First-principles data

| Crystal | System | Theory | Remark | Cation–anion polar displacement along the film normal in cation plane 13 [angstrom] | Cation–anion polar displacement along the film normal in cation plane 14 [angstrom] | Cation–anion polar displacement along the film normal in cation plane 15 [angstrom] | Cation–anion polar displacement along the film normal in cation plane 16 [angstrom] | Cation–anion polar displacement along the film normal in cation plane 17 [angstrom] |
|---|---|---|---|---|---|---|---|---|
| (001)-oriented SrRuO3/P4mm-PbTiO3/SrRuO3 heterostructure with SrO-terminated electrodes under short-circuit boundary conditions | 17 cation planes, terminated by TiO2, cubic perovskite SrRuO3 electrode lattice-matched to the film by strain, abrupt single-domain supercell, the film's outermost cations at the top interface exchanged entirely for Nb, polarized away from that Nb-substituted interface, plane 1 at it | r²SCAN+rVV10 | not checked against measurements | 0.29 | 0.37 | 0.27 | 0.32 | 0.20 |
| a shorted capacitor of tetragonal (P4mm) BaTiO3 (001) on SrO-ended SrRuO3(001) and under Pd(001) | 17 cation planes thick, ending in TiO2, cubic perovskite SrRuO3 and fcc Pd strained to fit the film, abrupt single-domain model, polarized away from the top interface, reached by spontaneous reversal from the opposite polarity, planes counted from the interface that the polarization points away from | r²SCAN+rVV10 | not checked against measurements | 0.13 | 0.11 | 0.12 | 0.12 | 0.09 |